{"formula": "TiSi2O6", "sg": "C2", "case": "+0.5% biaxial strain in the (100) plane", "xc": "r²SCAN", "calculated energy band gap [eV]": 4.7}
{"formula": "MgCdHgSe3", "sg": "No. 156", "xc": "r²SCAN", "calculated energy band gap [eV]": 0.6}
{"formula": "delta-molybdenum mononitride", "sg": "No. 186", "case": "+0.75% equibiaxial strain in (0001)", "xc": "r²SCAN", "calculated energy band gap [eV]": 0.0, "observed": "unstrained MoN (hexagonal, ordered, P63mc): band gap 0 eV (a metal, no gap)"}
{"formula": "CsRbHfF6", "sg": "No. 156", "xc": "PBE0", "calculated energy band gap [eV]": 10.3}